trigonal Cd2Sn4Se5Te (P3m1) by MACE-MPA-0 (machine-learned potential) → elastic constant C44 19.21 GPa, Poisson's ratio (Hill average) 0.344, longitudinal speed of sound in a polycrystal 3.287 km/s, transverse speed of sound in a polycrystal 1.604 km/s, elastic Debye temperature 178.3 K
tetragonal Na2CuAsTe4 (I-42m) by MACE-MPA-0 (machine-learned potential) (remark: without LO-TO splitting) → highest zone-center phonon 183 cm-1
perovskite KMgF3 (Pm-3m) by r2SCAN → lattice constant a 3.981 Å, density 3.169 g/cm³, mean distance to the nearest neighbour 2.155 Å, mean distance from Mg to its 6 nearest neighbours 1.990 Å [experiment: a = 3.973 Å (perovskite, pseudocubic one-formula cell), density = 3.15 g/cm³ (perovskite, single crystal, 293 K, bulk density)]
monoclinic Sr4CdHgP2As2 (Pm) by r2SCAN → density 4.859 g/cm³, mean distance to the nearest neighbour 2.714 Å, lattice constant a 7.838 Å, lattice constant b 4.321 Å, lattice constant c 9.185 Å, β of the conventional cell 105.9 °
ScBrCl2 (P1) by LDA (remark: doubtful: it includes the strain energy of another functional's geometry) → energy of mixing from ScBr3 and ScCl3 in the R-3 structure 2.734 meV/atom
La2ScInN (P4/mmm) by HISS (remark: doubtful: the cell and its end members may not have kept one structure) → energy of mixing from Sc3InN and La3InN in the Pm-3m structure 81.07 meV/atom
triclinic Hg2InAlI4 (P1), (001) biaxial strain, ε = +1.5% by PBEsol → energy relative to the unstrained cell 1.140 meV/atom, mean in-plane stress, positive in tension 0.340 GPa
orthorhombic CaO2 (Immm) by r2SCAN → calculated band gap 2.57 eV